With PET-OMat-S (machine-learned potential), we obtain for Ba2HfS2Se2(100) surface (I4/mmm) (d_slab = 9.8 Å) a surface energy γ of 0.43 J m⁻².

With BLYP+D3, we obtain for HgSe2TeZn2(11-20) surface (P3m1) (d_slab = 6.3 Å) (remark: doubtful: it includes the strain energy of another functional's geometry) a surface energy γ of 0.51 J m⁻².

With rMS-RPBEl, we obtain for Al2GeLa2(100) surface (Cmcm) (d_slab = 6.1 Å) (remark: doubtful: it includes the strain energy of another functional's geometry) a surface energy γ of 0.97 J m⁻².

Calculations on AsLaSbY(11-20) surface (R3m) (d_slab = 10.8 Å) with PBEsol yield a surface energy γ of 1.19 J m⁻².

Calculations on the (100) surface of V2MnPd6 (C2/m) (8.1 Å film) with SevenNet-l3i5 (machine-learned potential) yield a surface energy γ of 1.55 J m⁻².

With LDA, we obtain for the (10-11) surface of Ti7Cr6 (R-3m) (12.3 Å film) (remark: doubtful: it includes the strain energy of another functional's geometry) a surface energy γ of 2.78 J m⁻².

Calculations on B2Ni3Pt2(110) surface (C2/m) (d_slab = 8.4 Å) with OFR2 (remark: doubtful: it includes the strain energy of another functional's geometry) yield a surface energy γ of 2.53 J m⁻².

With LDA, we obtain for the (10-11) surface of BaSi2 (barium disilicide) (P6/mmm) (d_slab = 8.7 Å) (remark: doubtful: it includes the strain energy of another functional's geometry) a surface energy γ of 0.59 J m⁻².